Calculated properties

| formula | symmetry | case | theory | remark | result |
|---|---|---|---|---|---|
| Y6AsN2S2 | C2/m | (110) surface, 10.6 Å film | r²SCAN | - | surface energy γ 1.10 J m-2 |
| intermetallic TiV2Mn(100) | Immm | 4.4 Å thick layer | BEEF-vdW | doubtful | near-Fermi-level density of states (DOS, window half-width ≈ 0.2 eV) 1.145 states/eV per atom; spin polarization near EF -6.69 %; maximum site-projected spin moment 3.211 μ_B |
| intermetallic Mg2YNi(010) | Cmcm | 9.9 Å thick layer | SevenNet-l3i5 (machine-learned potential) | - | surface energy γ 0.57 J m-2 |
| AsNbO4 | Pc | P substituting for O (site 3 of 4), 1 in 16 | r²SCAN | - | calculated largest energy gap near the Fermi level 1.058 eV; calculated HOMO-LUMO gap 1.058 eV |
| ordered Sn0.5Ge0.5Se0.5Te0.5(11-20) | R3m | 6.3 Å thick layer | PBEsol | - | E_vac − E_VBM 4.53 eV |
| intermetallic La5Ru2Sn | Fmmm | yttrium-for-lanthanum substitution (4-fold site), substitution level 1/20 | r²SCAN | doubtful: it includes the strain energy of another functional's geometry | ΔE_sub 0.01 eV |
| BiSb6As | R3m | - | MACE-MPA-0 (machine-learned potential) | - | Hill-averaged shear modulus GH 12.51 GPa; Hill-averaged Young's modulus 33.33 GPa; highest zone-center phonon frequency of the computed cell 168.9 cm⁻¹; mixing enthalpy with respect to R-3m BiSb3 and R-3m Sb3As 11.87 meV atom⁻¹; polycrystalline Poisson's ratio ν (Hill average) 0.332; isotropic aggregate VP 2.745 km/s |
| intermetallic TaW4Mo | P-3m1 | neutral tungsten-site vacancy (next to 3 Ta and 5 W), 36 atoms per supercell | r²SCAN+D3(BJ)+SOC | - | near-Fermi-level density of states (DOS, window half-width ≈ 0.4 eV) 0.438 states/eV per atom |
| FePt3 | P4/mmm | Sb substituting for Fe, 1 in 8 | r²SCAN | - | near-Fermi-level density of states (DOS, window half-width ≈ 0.4 eV) 0.694 states/eV per atom; spin polarization near EF -3.08 %; total magnetization of the cell 5.508 μ_B; maximum site-projected spin moment 3.645 μ_B |
| intermetallic Au5Cu3 | P4/mmm | - | r²SCAN | - | calculated bandgap 0.00 eV |
| scheelite-type barium molybdate(VI) | - | titanium-for-molybdenum substitution, substitution level 1/4 | r²SCAN | - | ΔE_sub 2.47 eV |
| zinc metagermanate ilmenite | - | lead-for-zinc substitution, substitution level 1/8 | r²SCAN | - | length of lattice vector a 5.019 angstrom; unit-cell parameter c 14.20 angstrom; ⟨dNN⟩ (dopant site, 3-fold coordination) 2.273 angstrom; ΔV_atom/V_atom 4.677 % |
| intermetallic TiTa4Mo5(110) | P4/mmm | 9.0 Å thick layer | PBEsol | - | surface energy γ 2.82 J m-2 |
| intermetallic WPt2(001) | Cmcm | 11.3 Å thick layer | WC | - | calculated bandgap 0.00 eV |
| platinum germanide (Pt7Ge) | Fm-3m | neutral platinum-site vacancy (next to 12 Pt), Pt-rich case, periodic cell with 32 atoms | r²SCAN | - | E_form 0.86 eV |
| VIr2 | I41/amd | (001) surface, 17.3 Å film | PET-OMat-S (machine-learned potential) | - | surface energy γ 3.18 J m-2 |